| Formula | Space group | Case | Theory | Result |
|---|---|---|---|---|
| hexagonal Mo3Se4Te2 | P-6m2, #187 | - | HSE06+D3(BJ) | computed direct gap Eg,dir 1.027 eV |
| orthorhombic ordered Cu2HgSn0.5Ge0.5Te4 | Amm2, #38 | - | revM06 | computed direct gap Eg,dir 1.711 eV |
| triclinic H16O4P2Sn6 | P-1, #2 | +1.5% biaxial strain in (100), no Poisson relaxation | optB88-vdW | computed direct gap Eg,dir 2.677 eV |
| orthorhombic ordered Sn0.3Ge0.4Si0.3 | Imm2, #44 | under biaxial strain of +0.75% in the (001) plane | r2SCAN | computed direct gap Eg,dir 0.299 eV |
| triclinic ordered OsSbTe0.5S0.5 | P-1, #2 | - | OFR2 | computed direct gap Eg,dir 0.909 eV |
| triclinic C9H7As3 | P-1, #2 | P = 1 GPa | r2SCAN+D3(BJ) | computed direct gap Eg,dir 0.822 eV |
| monoclinic Pt2S5SeTi | Cm, #8 | uniaxial strain ε = +0.75% along [100] | r2SCAN+D3(BJ) | computed direct gap Eg,dir 0.903 eV |
| monoclinic C8H8I4 | P21/c, #14 | - | r2SCAN+rVV10+SOC | computed direct gap Eg,dir 2.638 eV |
| KAg3ZrSe2S2 | Cmm2 | - | r2SCAN0 | computed direct gap Eg,dir 3.819 eV |
| rhombohedral CdS4Sb2 | R-3m, #166 | - | HSE06+D3 | computed direct gap Eg,dir 1.270 eV; hole effective mass (harmonic mean over directions) 1.099 mₑ |
| rhombohedral Be2Hg2MgTe5 | R3m, #160 | P = 4 GPa | HSE06 | computed direct gap Eg,dir 1.522 eV |
| orthorhombic CdCu2Se2SiTe2 | Fmm2, #42 | - | r2SCAN+D3(BJ) | computed direct gap Eg,dir 0.588 eV |